Computed values

MgSc5N6 in No. 12 / r2SCAN / shear modulus: 137 GPa / modulus of elasticity: 334 GPa
Zr3Al in No. 139, (112) facet / r2SCAN / work function Φ: 4.14 eV
TlCaSn2(SO4)6 in No. 146 / r²SCANh / ΔHf: -1.60 eV per atom
titanium dichloride in No. 194, (0001) facet / r²SCAN+D4 / IP: 4.48 eV
BaSr2Mn2O6(SeO3) in No. 4 / r2SCAN / maximum local magnetic moment: 2.40 Bohr magnetons / net magnetization: 0.00 T / energy change from FM to the most stable non-FM ordering: -149 meV per magnetic atom
BeThO3 in No. 221 / r2SCAN / cell volume per atom: 9.7 Å3/atom
Ruddlesden–Popper SrNd2Al2O7 / HSE06 / ΔHf: -3.31 eV per atom
KBa2Sr2Ca2H5S4 in No. 68 / r2SCAN / total magnetic moment per atom: 0.00 Bohr magnetons per atom
Zr24Sn7PoO64 in P-43m / r2SCAN / cell volume per atom: 11.3 Å3/atom
Cd2Be2TeSe3 in No. 5 / r²SCAN+rVV10 / cell volume per atom: 23.3 Å3/atom
KGaPo2 in No. 140 / r2SCAN / bulk modulus: 19 GPa
Zn8In7AlS16Cl8 in No. 3, Li substitutional on Zn / r²SCAN, against HSE06's band edges / dopant acceptor level above the VBM: 1.14 eV / deepest defect level measured from the nearest band edge: 1.14 eV
HfGe2F8 in C2/m, (201) surface / r²SCAN+rVV10 / surface energy: 0.16 J/m2
Al31VTe18S30 in No. 1 / r2SCAN / ΔHf: -0.99 eV per atom
PdRuSbTe3 in No. 4 / r²SCAN+rVV10 / calculated electronic band gap: 0.00 eV
K2CoSi3O9 in No. 176 / r²SCAN+U / total magnetic moment per atom: 0.00 Bohr magnetons per atom